Calculated properties

Ga12PdY4 in Im-3m by r²SCAN → magnetization M 0.00 μ_B/atom